Calculated properties

Calculations on gaseous RuH(CO)2⁻ (singlet, anion of: dicarbonylhydridoruthenium) with ωB97X-D3(BJ) yield a zero-point vibrational energy (ZPVE) of 0.587 eV, a lowest harmonic vibrational frequency of 102 cm-1 and a max. harmonic vib. freq. of 2001 cm-1.
With PBEsol ΔSCF on r2SCAN+rVV10 geometries, we obtain for an S atom (in C6H5S; bonded to C, and to 3 Mo of the surface) of reacted PhSH (split into C6H5S (on Mo) and H (on Mo)) on bare Mo(110) (coverage 0.89 per nm²) (remark: its lab check passed, but had no case like this; other products may be lower) a S 2p3/2 binding energy (referenced to the Fermi level, calibrated to one measured line) of 162.91 eV.
Calculations on oxygen-deficient Hf0.25Zr0.75O2 in the antipolar Pbca phase, with 3.12% of oxygen sites empty and no charge compensation (stress-free, Zr24Hf8O62 SQS supercell, one configuration) with LDA (remark: not checked against measurements) yield a pseudocubic lattice parameter, shortest axis of 4.978 angstrom, a second-longest pseudocubic lattice parameter of 5.001 angstrom and a longest pseudocubic lattice parameter of 5.203 angstrom.
With r2SCAN+rVV10, we obtain for polar orthorhombic (Pca21) ZrO2 with Ga on 12.5% of the cation sites and compensating vacancies on 3.12% of the O sites (no applied stress, one quasirandom Zr28Ga4O62 supercell, single-domain homogeneous reversal, Pbcm-mediated, O crossing from one side of the cation planes to the other) (remark: not checked against measurements; the polar phase is strongly distorted; includes an atom's hop to another site) a ferroelectric switching barrier of 140.1 meV per formula unit, an end-point energy difference of the switching path (final minus initial) at fixed dopant arrangement of 22.9 meV per formula unit and a spontaneous polarization Ps (half the switched charge along c) of 77.7 μC/cm2.
With ωB97M-V without VV10//ωB97X-D3(BJ), we obtain for gaseous TaO(OMe) (name: methoxooxotantalum) (remark: not checked against measurements; spin-contaminated) an isotropic static electronic polarizability of 12.6 Å³.
With ωB97X-D3(BJ), we obtain for gaseous PCl2(NCO)⁺ (doublet, cation of: dichloro(isocyanato)phosphine) a zero-point vibrational energy (ZPVE) of 0.499 eV and a max. harmonic vib. freq. of 2416 cm-1.
Calculations on gaseous TaCl(NMe2)⁻ (triplet, anion of: chloro(dimethylamido)tantalum) with ωB97X-D3(BJ) (remark: a ground state's spin is unsure) yield a Hirshfeld atomic charge of Ta of -0.26 e, a Hirshfeld atomic charge of Cl of -0.37 e, a dimethylamido ligand charge (Hirshfeld) of -0.38 e, a Hirshfeld atomic spin population of tantalum of 1.96, a Hirshfeld atomic spin population of chlorine of 0.02 and a Hirshfeld spin on the dimethylamide ligand of 0.02.
With r2SCAN, we obtain for Li in an interstitial position in cubic boron monoarsenide (in the energetically most favorable arrangement on its migration route) (remark: not checked against measurements) a charge-state +1 relaxation volume, Fermi level pinned to the valence band edge of 7.6 Å³ and a charge-state +1 relaxation volume, Fermi level pinned to the conduction band edge of 6.5 Å³.
Calculations on a Zn atom (bonded to 4 O; 3.48 Å from the defect) at an O vacancy holding two H (charge 0; as two H on metals; the missing O was bonded to 3 In and 1 Zn; nearest metals Zn at 1.9 Å, In at 2.1 Å, In at 2.2 Å, In at 2.7 Å and Zn at 3.2 Å) in indium zinc oxide (amorphous, 1 In per 1 Zn) with r2SCAN (remark: not checked against measurements; a learned potential made the glass; with the core hole its sign may differ) yield a Zn 1s binding energy shift without final-state effects, relative to the Zn average in the defect-free film of -0.23 eV and a ΔEB(Zn 1s, initial state) with respect to the same site in the defect-free cell of 0.04 eV.
Calculations on an O atom (bonded to 1 Ga and 2 Zn; 3.18 Å from the defect) at an O vacancy holding one H (charge +1; as H on metal; the missing O was bonded to 1 Ga and 3 Zn; nearest metals Zn at 1.5 Å, Zn at 2.1 Å, Zn at 2.1 Å, Ga at 2.4 Å and Zn at 3.4 Å) in gallium zinc oxide (amorphous, 1 Ga per 5 Zn) with r2SCAN (remark: not checked against measurements; a learned potential made the glass; without the cell's charged background, about 0.2 eV higher per unit of positive charge; with the core hole its sign may differ) yield an O 1s binding energy shift without final-state effects, relative to the O average in the defect-free film of -0.35 eV and a ΔEB(O 1s, initial state) with respect to the same site in the defect-free cell of 0.14 eV.
With r2SCAN+rVV10, we obtain for the reaction Hf(NMe2)4 → C8H23HfN4* + H* (by C-H scission; Hf(NMe2)4 = tetrakis(dimethylamido)hafnium) at a full inhibitor layer of acetic acid (bound by AcOH → C2H3O2* + ½ H2; 6.7 per nm²), less one molecule per cell, on clean (111) facet of Cu (supercell area of 1.48 nm²) a length of the reacting C–H bond in the transition-state structure of 1.86 angstrom, a length of the reacting H–Cu bond in the transition-state structure of 1.83 angstrom and a length of the reacting C–Cu bond in the transition-state structure of 3.07 angstrom.
Calculations on an In atom (with a share of the trapped electrons; neighbours O at 2.18, 2.21 and 2.21 Å; nearest metal Zn at 2.65 Å; 3.98 Å from the defect) at an O vacancy holding one H (charge -1; as H on metal; the missing O was bonded to 2 In and 2 Zn; nearest metals Zn at 1.8 Å, Zn at 1.9 Å, In at 2.1 Å, In at 2.5 Å and Zn at 3.6 Å) in amorphous In-Ga-Zn-O (In:Ga:Zn = 4:2:3) with LAK ΔSCF on r2SCAN geometries (remark: not checked against measurements; a learned potential made the glass; it may ionize in a larger cell; metals trap two of the electrons, and in HSE06 such forms are almost never as stable as charge +1; without the cell's charged background, about 0.2 eV higher per unit of positive charge) yield an In 3d BE shift vs. mean In BE of the defect-free film of -0.32 eV.
With DD-RSH-CAM, we obtain for F in an interstitial position in tetragonal hafnium(IV) oxide (P4_2/nmc) (remark: a lower state may be missing; a further charge may be stable; this method missed its lab check) a most positive stable charge of 4 e and a lowest stable defect charge state of -1 e.
Calculations on Ta replacing Ge in α-quartz germanium(IV) oxide (P3_121) (at the chemical-potential limit giving the lowest formation energy, Δμ(Ta) = -4.21 eV, Δμ(Ge) = 0 eV (elemental references)) with r2SCAN with HSE06 band edges (remark: not checked against measurements) yield a formation energy at the VBM for charge state +1 of -2.92 eV, a formation energy at the VBM for charge state -1 of 6.57 eV and a defect formation enthalpy with the Fermi energy at midgap of -0.18 eV.
Calculations on the aqueous cleavage of the Hf-O bond of Hf(OH)3-OAl(OH)2(H2O) (a cluster model of doped or mixed HfO2) by acid hydrolysis with H3O⁺ (hydrolysis in 1 M etchant with 3 extra explicit solvent waters) with r2SCAN-D4/SMD//B3LYP-D4 (remark: this method missed its lab check; the change with temperature is unreliable; the metal has fewer neighbors than in many solids, so may react far more easily than its film; the metal may hold too few waters; ωB97M-V's barriers on metals are below measured ones; forms with a further bridge, which can be much lower, were left out) yield a log10(k_Eyring/s⁻¹) per bond at 80 °C with 1 mol/L etchant of 6.3 and a log10(k_Eyring/s⁻¹) per bond at 160 °C with 1 mol/L etchant of 7.3.
With scalar-relativistic MP2, we obtain for a neutral Ga atom interacting with a neutral Nb atom in vacuum (lowest state found, E(AB) − E(A) − E(B)) (remark: not checked against measurements) an interaction potential at an internuclear distance of 2.2 Å of -1.455 eV and an interaction potential at an internuclear distance of 2.4 Å of -1.968 eV.